| crystal | symmetry | system | functional | valence band maximum below the vacuum level [eV] |
|---|---|---|---|---|
| ordered LiCl₀.₅Br₀.₅ | P3m1, No. 156 | (112̄0) surface plane, t_film = 8.0 Å | DFT (PBE) | 7.23 |